DFT results

Calculations on the reaction TiI4* + AlCl2* → AlCl2I* + TiI3* on Al-terminated Al3Ti(110) with r2SCAN+rVV10//rev-vdW-DF2 (remark: the same calculation in rev-vdW-DF2 missed its lab check; may include the slab's own magnetism) yield an activation energy relative to the separately adsorbed reactants of 0.23 eV.
Calculations on the reaction cyclo[CH(SiI3)CHCHCHCH]* → cyclo[CH(SiI2)CHCHCHCH]* + I* on Si-terminated NiSi2(111) with RPBE//rev-vdW-DF2 yield an intrinsic activation energy of the surface step, from the adsorbed reactant of 0.92 eV and a transition-state level on the energy profile, with the gas-phase reactant as zero of 0.80 eV.
Calculations on the deprotonation of [Ta(H3SiO4)(OH)4(H2O)] to [TaO(H3SiO4)(OH)3(H2O)]⁻ and H⁺ in aqueous solution (ligand, in any protonation state: silicate) with ωB97M-V/SMD//B3LYP-D4 with no outer waters and a literature proton hydration energy (remark: this method missed its lab check; the method's mean absolute error on like measurements is 4.1 log units) yield a dissociation constant (pKa, 25 °C) of 4.8 and a standard Gibbs free energy of reaction at 25 °C of 27.1 kJ/mol.
Calculations on Ru(CH2CHCHCH2)(PhEt) adsorbed on Ru(0001) precovered with 0.6 PhEt per nm² (1.59 nm² cell, PhEt: ethylbenzene) with r2SCAN+rVV10//rev-vdW-DF2 (remark: the same calculation in rev-vdW-DF2 missed its lab check on clean surfaces) yield a surface binding energy of the adsorbate, Eb (negative if bound) of -3.27 eV and a ΔΔE_ads vs. clean surface (positive = weaker binding) of 0.65 eV.
Calculations on the reaction O-H* + Hf(MeCp)2Me(OMe) → O-Hf(MeCp)2(OMe)* + CH4 (Hf(MeCp)2Me(OMe) = methoxo(methyl)bis(methylcyclopentadienyl)hafnium) on amorphous Ta2O5 with 4.7 OH/nm² (A = 1.27 nm² per cell) with rev-vdW-DF2//r2SCAN+rVV10 (remark: not checked against measurements; one patch of a glass that a learned potential made; the slab has a lower form) yield a ΔE_rxn (separated reactants → adsorbed products) of -3.01 eV, a reaction energy to the fully separated products, referenced to the separated reactants of -2.81 eV and an energy required to desorb the gaseous product of 0.20 eV.
Calculations on the gas-phase addition reaction of WO2Cl2 with BH3 giving WH(O)(BH2O)Cl2 with transition-state theory with Eckart tunneling on ωB97M-V//ωB97X-D3(BJ) (remark: not checked against measurements; in ωB97M-V at 300 °C it's limited by collisions, so only an upper bound; overstated, as the saddle lies below the reactants; may be far slower at low pressure) yield a log10 rate constant (cm3 molecule-1 s-1, 100 °C, high-P limit) of -9.2, a log10 rate constant (cm3 molecule-1 s-1, 200 °C, high-P limit) of -9.2, a log10 rate constant (cm3 molecule-1 s-1, 300 °C, high-P limit) of -9.1 and a log10 rate constant (cm3 molecule-1 s-1, 400 °C, high-P limit) of -9.1.
With r2SCAN + T-matrix and Boltzmann transport, we obtain for substitutional Co on the Ga site (Co_Ga) in ZnInGaO4 (R3m) (ordered structure, neutral defect, 2 unpaired electrons, defect concentration 1 × 10²⁰ cm⁻³, directionally averaged) (remark: this method missed its lab check; leaves out scattering by the defect's spin or reorientation; the real, disordered material conducts heat much less well) a phonon thermal conductivity at 300 K with the defect's mass mismatch but unchanged force constants of 24.7 W/m·K and a LTC at 300 K with the defect modelled solely by changes in interatomic force constants of 24.2 W/m·K.
With ωB97M-V//ωB97X-D3(BJ), we obtain for the gas-phase dissociative ionization e⁻ + AlH3(thf) → AlH3 + THF⁺ + 2 e⁻ (thf: tetrahydrofuran) (remark: not checked against measurements) a thermodynamic threshold energy at 0 K of 10.28 eV.
With r2SCAN+rVV10//rev-vdW-DF2, we obtain for the reaction Al(N(CH3)2)2* → Al(N(CH3)2)* + N(CH3)2* on Al/Sc-terminated Al3Sc(111) (remark: the same calculation in rev-vdW-DF2 missed its lab check) an intrinsic activation energy of the surface step, from the adsorbed reactant of 0.77 eV.
Calculations on the gas-phase reaction HCl + cyclo[OSiH2OSiH2OSiH2OSiH2] → HOSiH2OSiH2OSiH2OSiH2Cl (second reactant: a molecular model of a siloxane ring of four Si; surface modeled: silica) with ωB97X-D3(BJ) yield a ΔS of reaction at 1 bar and 298 K of -120.7 J/(mol K) and a ΣZPE(products) − ΣZPE(reactants) of 12.1 kJ/mol.
Calculations on the gas-phase dissociative ionization e⁻ + MoCl(NCMe) → MoCl⁺ + MeCN + 2 e⁻ (NCMe: acetonitrile) with r2SCAN-D4//ωB97X-D3(BJ) (remark: not checked against measurements; a ground state's spin is unsure) yield a thermodynamic threshold energy at 0 K of 9.84 eV.
Calculations on the reaction Sc* + 3 F* + 3 Sn(acac)2(g) → Sc vacancy + Sc(acac)3(g) + 3 SnF(acac)(g) at a top Sc atom (originally bonded to 5 F) on 5-fold site on the ScF3(100) surface (surface area of 1.62 nm² per cell) with HSE06-D3(BJ)//r2SCAN+rVV10 (remark: r2SCAN+rVV10 missed its lab check on which materials etch; the vacancy's form may be peculiar to r2SCAN+rVV10) yield a ΔE_rxn per atom removed (overall reaction) of 3.81 eV.
Calculations on LuPdAl (P-62m) with PBEsol + Boltzmann transport (remark: the same calculation in r2SCAN missed its lab check; the lattice has imaginary phonons at 295 K in one or more functionals) yield an electron-phonon resistivity at 373 K along [100] of 49.7 μΩ cm, a c-axis phonon-limited resistivity at 373 K of 21.7 μΩ cm and an orientationally averaged phonon-limited resistivity at 373 K of 34.7 μΩ cm.
With DFT (LDA), we obtain for perovskite SrTiO3:Hf (1 Hf_Ti per 4 f.u.) (epitaxial (001) film, -3% misfit strain, single-domain P4 phase, pseudocubic frame with a ≤ b, at 0 K and constant strain) (remark: the same calculation in r2SCAN+rVV10 missed its lab check; for one orientation of the dopants; the cell is polar, so this may be a frozen ferroelectric's response; r2SCAN+rVV10 missed a lab check of how strain shifts anatase's soft mode; omits the quantum motion that keeps real SrTiO3 non-polar) a through-thickness polarization induced by a 1 MV/cm field (polarity with the stronger response) of 3.58 μC cm⁻² and an out-of-plane energy storage density at 1 MV/cm (softer polarity) of 1.80 J/cm³.
Calculations on one V atom on free-standing monolayer 1H-WS2 with a vacancy of one W and all its six S neighbours with r2SCAN+rVV10 (remark: not checked against measurements; the empty opening is metastable; the atom falls into the opening, which then holds it; leaving the opening costs more) yield a through-plane migration barrier across the sheet from the landing site of 0.00 eV.
With optB88-vdW on rev-vdW-DF2 geometries, we obtain for an ordered monolayer of the phosphonic acid C6H7O3P (R-PO(OH)2 → RPO3H* + ½ H2, R = phenyl) on pristine (111) facet of Au (molecular coverage 3.43 nm⁻², 1 per periodic cell) (remark: this kind of calculation missed its lab check; such changes were mostly too negative; noisy by about 0.05 eV; without the herringbone reconstruction) a work-function modification Δϕ due to the coating of -0.82 eV.